First-principles data

Q: What does LAK ΔSCF on r²SCAN geometries give for an O atom (neighbours Ga at 1.80 Å (which has 4 O), Ga at 1.81 Å (4 O), Zn at 1.94 Å (4 O); 2.79 Å from the defect) at an O vacancy (charge +2; the missing O was bonded to 2 Ga and 1 Zn; nearest metals Zn at 2.2 Å, Ga at 2.7 Å, Ga at 3.3 Å, Ga at 3.5 Å and Zn at 3.5 Å) in amorphous Ga-Zn oxide (Ga:Zn = 2:1) (remark: not checked against measurements; a learned potential made the glass; without the cell's charged background, about 0.2 eV higher per unit of positive charge)?
A: The O 1s BE shift vs. mean O BE of the defect-free film is 0.39 eV.

Q: What does binary-encounter-Bethe (BEB) theory on G0W0 levels//ωB97X-D3(BJ) give for gaseous Se(OiPr)2 (name: diisopropoxoselenium) (remark: not checked against measurements)?
A: The peak position of the electron-impact ionization cross section is 75 eV.